Simulation summary

hybrid DFT (HSE06) predicts that cobalt incorporated on the zirconium sublattice in monoclinic O2Zr (most stable geometry for each charge state) (remark: not checked against measurements) has a relaxation volume ΔV_rel of the -1 charge state, Fermi energy at the valence band edge of -2.7 Å^3 and a ΔV_rel (q = -1, EF = EC) of -2.1 Å^3. optB88-vdW//rev-vdW-DF2 predicts that the reaction Al(acac)(CH3)* → Al(acac)* + CH3* on Mo(321) (acac: acetylacetonate) (remark: this method puts whole depositions too far uphill) has a ΔrE for separately adsorbed species of -0.51 eV. ωB97X-D3(BJ) gives the transition state of the gas-phase reaction WF6 + SiH(NH2)3 → WHF5 + SiF(NH2)3 (singlet path; second reactant: a molecular model of a hydride on nitride; surface modeled: silicon nitride) a Si-F distance (forming bond) of 2.10 Å and a Mayer bond index for the forming Si-F bond of 0.30. r²SCAN+rVV10 predicts that the band of the N-H stretch of weakly hydrogen-bonded NH bonded to two Si (one mode per cell) at the reacting site before the step N-MoF5* + NH3 → N-MoF4(NH2)* + HF (earlier: MoF6 binds at N-H and loses F as HF; one surface proton had also moved) on β-Si3N4(0001) with 6.0 NH2 and 6.0 NH per nm² (1.5 nm² cell) (remark: such values missed their lab check in r2SCAN+rVV10) has a harmonic vibrational frequency of 3358 cm-1 and a vibrational wavenumber in the harmonic approximation with hydrogen exchanged for deuterium of 2454 cm-1. r²SCAN+rVV10 gives pivalic acid adsorbed on amorphous HfO2 with 6.7 OH/nm² (slab cell with a surface area of 1.19 nm²) (remark: one patch of a glass that a learned potential made) a shortest distance from the molecule's O to the surface's Hf of 2.28 Å, a shortest distance from the molecule's H to the surface's O of 1.51 Å, a maximum adsorption-induced O–H bond stretching in the molecule of 7 % and a net charge of the adsorbed molecule by Bader charge analysis of -0.03 e. DFT (PBEsol) gives the Co_Si substitutional defect at the coincidence-site-lattice interface of Si-terminated CoSi2(111) with β-phase Si3N4(0001) (Si3N4 strained -1.2% and -1.2% to fit a 4:1 surface-cell match at 0°, antisite density one per 0.49 nm²) (remark: not checked against measurements; an idealized interface, with no sites tried inside the Si3N4; the antisite atom relaxes over 1 Å off that site) a ΔE_seg for the lowest-energy segregation site, bulk CoSi2 substitutional reference (negative = attractive) of -0.44 eV. r²SCAN+rVV10 gives 1H-MoS2 monolayer, free-standing, with one top-side S point vacancy and one Zn atom (where the adatom comes to rest after approaching the upper face) a net atomic charge of Zn from Bader analysis of 0.35 e, a Hirshfeld spin population of Zn, N↑ − N↓ of 0.17 Bohr magnetons, a total spin magnetic moment of 2 Bohr magnetons and a shortest Zn–Mo interatomic distance of 2.62 Å. ωB97M-V//ωB97X-D3(BJ) gives the dissociative attachment process e + InClI → I⁻ + InCl in the gas phase (remark: not checked against measurements) a reaction threshold energy from thermochemistry at 0 K of -2.15 eV.